Calculated properties

Neutral In_Ga (site 1 of 4) in ordered In0.125Ga0.5Al0.375N (P3m1) (48-atom cell, from the pure elements) was studied in GGA-PBEsol, where its formation energy equals 1.56 eV.